First-principles data

rev-vdW-DF2 predicts that the Langmuir–Hinshelwood step cyclo[C(CH$_{3}$)CH(O)CHCCH](a) + O(a) → cyclo[C(CH$_{3}$)CCCHCH(O)](a) + OH(a) over Ir(100) has a C–H distance in the transition state, breaking bond of 1.40 Å, a transition-state H–O distance for the bond being formed of 1.40 Å, a ν$_{imag}$ of the transition state (magnitude, slab frozen) of 1617 cm^-1, a net atomic Bader charges summed over the adsorbate in the transition state of -1.46 e and a change in forward activation energy on including zero-point energy of -0.13 eV.

rev-vdW-DF2 predicts that the reaction CH3OH* → CH2OH* + H* on Rh(211) precovered with 1.7 (MeCp) per nm² (1.78 nm² cell) (remark: the layer has a lower arrangement that the search missed) has a C–H distance in the transition state, breaking bond of 1.45 Å, a ν$_{imag}$ of the transition state (magnitude, slab frozen) of 827 cm^-1, a net atomic Bader charges summed over the adsorbate in the transition state of -0.05 e and a change in forward activation energy on including zero-point energy of -0.16 eV.

rev-vdW-DF2 predicts that the elementary step CH$_{3}$CH$_{2}$OH* → CH$_{2}$CH$_{2}$OH* + H* on Ru(0001) precovered with 1.9 cyclopentadienyl groups per nm² (1.59 nm² cell) has a C–H distance in the transition state, breaking bond of 1.52 Å, a ν$_{imag}$ of the transition state (magnitude, slab frozen) of 964 cm^-1, a net atomic Bader charges summed over the adsorbate in the transition state of -0.20 e and a change in forward activation energy on including zero-point energy of -0.16 eV.